DFT results

wurtzite aluminum antimonide (space group P6$_3$mc), +3% [1$\bar{1}$00]/[0001] shear strain by CHGNet 0.3.0 (machine-learned potential) => ΔE vs. the undeformed cell 0.283 meV atom⁻¹, stress in shear 0.134 GPa
Sb2Te3, sheet, +1.6% uniaxial strain along a shortest lattice vector, other dimensions held by PET-OMat-S (machine-learned potential) => ΔE vs. the undeformed cell 1.354 meV atom⁻¹, uniaxial stress (tension positive) 0.789 N/m
Hf2Se3Te, sheet, +2.4% biaxial strain in its plane by DFT (PBEsol) => ΔE vs. the undeformed cell 9.887 meV atom⁻¹, average in-plane stress σ$_{2D}$ (+ tensile, − compressive) 1.616 N/m
ordered Sc$_{0.875}$In$_{0.125}$N (space group C2/m), (010) biaxial strain, ε$_∥$ = +1%, ε$_⊥$ = 0 by PET-MAD-S 1.6 (machine-learned potential) => ΔE vs. the undeformed cell 3.423 meV atom⁻¹, mean in-plane stress (negative in compression) 4.643 GPa
Mn$_2$ReCSn (space group P4/mmm), +0.5% isotropic strain within the (001) plane by MACE-MPA-0 (machine-learned potential) => ΔE vs. the undeformed cell 0.481 meV atom⁻¹, mean in-plane stress (negative in compression) 1.181 GPa
Fe$_2$Co$_3$Ni$_3$ (space group Fmmm), -4.5% axial strain in the [010] direction by EAM (force field) => ΔE vs. the undeformed cell 3.403 meV atom⁻¹, applied uniaxial stress (σ > 0 for tension) -1.616 GPa
TiPtSi (space group Pnma), +1% isotropic strain within the (010) plane by DFT (PBEsol) => ΔE vs. the undeformed cell 2.901 meV atom⁻¹, mean in-plane stress (negative in compression) 3.133 GPa
ordered Rb$_{0.5}$Li$_{0.5}$F (space group C2/c), +2.4% [100] uniaxial strain, lateral dimensions fixed by MACE-MPA-0 (machine-learned potential) => ΔE vs. the undeformed cell 1.615 meV atom⁻¹, applied uniaxial stress (σ > 0 for tension) 1.250 GPa
Ag$_2$Cu$_2$Al (space group I4mm), (001) biaxial strain, ε$_∥$ = -2.4%, ε$_⊥$ = 0 by SevenNet-0 (machine-learned potential) => ΔE vs. the undeformed cell 11.55 meV atom⁻¹, mean in-plane stress (negative in compression) -5.448 GPa
nickel cobalt sulfide (NiCo$_2$S$_4$) (space group Fd$\bar{3}$m), -2.4% isotropic strain within the (110) plane by PET-OMat-S (machine-learned potential) => ΔE vs. the undeformed cell 11.66 meV atom⁻¹, mean in-plane stress (negative in compression) -5.693 GPa
Ta3NbO10 (space group Pm), +1.5% uniaxial strain along [001], other dimensions held by DFT (PBE) => ΔE vs. the undeformed cell 2.932 meV atom⁻¹, applied uniaxial stress (σ > 0 for tension) 4.700 GPa
Mo2PtAg (space group Pmm2), -2.4% uniaxial strain along [010] by EAM (force field) => ΔE vs. the undeformed cell 5.245 meV atom⁻¹, applied uniaxial stress (σ > 0 for tension) -4.211 GPa
ZrTiO4 (space group Cm), +0.8% uniaxial strain along [010] by PET-OMAD-S (machine-learned potential) => ΔE vs. the undeformed cell 0.465 meV atom⁻¹, applied uniaxial stress (σ > 0 for tension) 1.395 GPa
Al$_2$InN$_3$ (space group P$\bar{3}$m1), +2% isotropic strain within the (0001) plane by DFT (PBE) => ΔE vs. the undeformed cell 12.49 meV atom⁻¹, mean in-plane stress (negative in compression) 9.888 GPa
Sc$_4$CdPb (space group P$\bar{6}$m2), +3% [1$\bar{1}$00] uniaxial strain, lateral dimensions fixed by PET-MAD-S 1.6 (machine-learned potential) => ΔE vs. the undeformed cell 7.080 meV atom⁻¹, applied uniaxial stress (σ > 0 for tension) 3.030 GPa
HfTa$_5$C$_6$ (space group P$\bar{3}$m1), +1.2% axial strain in the [0001] direction by PET-OMat-S (machine-learned potential) => ΔE vs. the undeformed cell 2.052 meV atom⁻¹, applied uniaxial stress (σ > 0 for tension) 4.695 GPa
TaRu$_3$ (space group Pm$\bar{3}$m), +0.5% axial strain in the [110] direction by vdW-DF-C09 (remark: doubtful: the k-mesh, or the interpolation on it, may be too coarse) => ΔE vs. the undeformed cell 0.449 meV atom⁻¹, applied uniaxial stress (σ > 0 for tension) 1.951 GPa
GeBi$_2$Sb$_2$Te$_7$ (space group P$\bar{3}$m1), +2% isotropic strain within the (0001) plane by rev-vdW-DF2 => ΔE vs. the undeformed cell 5.122 meV atom⁻¹, mean in-plane stress (negative in compression) 1.257 GPa
Al4Se3S (space group P3m1), +3% biaxial strain in the (0001) plane by PET-OMAD-S+D3(BJ) (machine-learned potential) => ΔE vs. the undeformed cell 13.85 meV atom⁻¹, mean in-plane stress (negative in compression) 3.117 GPa
Sr2HfNbO6 (space group P4/mmm), uniaxially strained by +1.5% along [001] by PET-OMat-S (machine-learned potential) => ΔE vs. the undeformed cell 2.723 meV atom⁻¹, applied uniaxial stress (σ > 0 for tension) 4.162 GPa
ordered RuGe$_{0.25}$Si$_{0.75}$ (space group R3), +3% axial strain in the [0001] direction by DFT (PBEsol) => ΔE vs. the undeformed cell 11.59 meV atom⁻¹, applied uniaxial stress (σ > 0 for tension) 9.311 GPa
NaMo3Se3 (space group P63/m), -1% biaxial strain in the (11-20) plane by SevenNet-0 (machine-learned potential) => ΔE vs. the undeformed cell 1.357 meV atom⁻¹, mean in-plane stress (negative in compression) -1.012 GPa
Ga$_3$Al$_3$As$_5$Sb (space group P3m1), +2% isotropic strain within the (0001) plane by DFT (PBEsol) => ΔE vs. the undeformed cell 8.497 meV atom⁻¹, mean in-plane stress (negative in compression) 2.781 GPa
hcp ruthenium, (10$\bar{1}$0) biaxial strain, ε$_∥$ = +2.25%, ε$_⊥$ = 0 by GFN1-xTB (tight binding) => ΔE vs. the undeformed cell 22.76 meV atom⁻¹, mean in-plane stress (negative in compression) 10.39 GPa
Ni$_5$Ga$_3$ (space group Cmmm), +2% axial strain in the [001] direction by PET-OMAD-S (machine-learned potential) => ΔE vs. the undeformed cell 2.066 meV atom⁻¹, applied uniaxial stress (σ > 0 for tension) 3.063 GPa
ZrS2, sheet, +2% uniaxial strain along a shortest lattice vector by PET-MAD-S 1.6+D3(BJ) (machine-learned potential) => ΔE vs. the undeformed cell 3.515 meV atom⁻¹, uniaxial stress (tension positive) 1.428 N/m
ordered Hf$_{0.5}$Zr$_{0.5}$S$_2$ (space group P$\bar{3}$m1), +0.8% isotropic strain within the (0001) plane by MACE-MPA-0+D3(BJ) (machine-learned potential) => ΔE vs. the undeformed cell 1.581 meV atom⁻¹, mean in-plane stress (negative in compression) 1.414 GPa
Ti$_7$NbC$_4$ (space group R3m), +2.4% isotropic strain within the (10$\bar{1}$0) plane by PET-MAD-S 1.6 (machine-learned potential) => ΔE vs. the undeformed cell 10.21 meV atom⁻¹, mean in-plane stress (negative in compression) 5.847 GPa
sodium niobate (NaNbO$_3$) (space group R3m), (11$\bar{2}$0) biaxial strain, ε$_∥$ = +3.6%, ε$_⊥$ = 0 by PET-OMat-S (machine-learned potential) => ΔE vs. the undeformed cell 23.92 meV atom⁻¹, mean in-plane stress (negative in compression) 7.050 GPa
alpha-titanium nitride bromide (space group Pmmn), -4.5% [001] uniaxial strain, lateral dimensions fixed by MACE-MPA-0+D3(BJ) (machine-learned potential) => ΔE vs. the undeformed cell 6.689 meV atom⁻¹, applied uniaxial stress (σ > 0 for tension) -3.168 GPa
ordered Sc$_{0.5}$In$_{0.5}$N (space group R$\bar{3}$m), (0001) biaxial strain, ε$_∥$ = +2%, ε$_⊥$ = 0 by DFT (PBE) (remark: doubtful) => ΔE vs. the undeformed cell 13.08 meV atom⁻¹
rock salt hafnium nitride, -2.4% isotropic strain within the (001) plane by PET-OMat-S (machine-learned potential) => ΔE vs. the undeformed cell 26.85 meV atom⁻¹, mean in-plane stress (negative in compression) -16.49 GPa